With EAM (force field), we obtain for a (100)-oriented intermetallic Ni7Al surface [No. 139] (5.2 Å slab) a surface energy of 2.05 J/m2.

Calculations on a (0001)-oriented corundum-type gallium sesquioxide surface (9.0 Å slab) with DFT (LDA) yield an electron affinity of 4.36 eV. Experimentally, Ga2O3 (C2/m) has an electron affinity of 4 eV (approximate).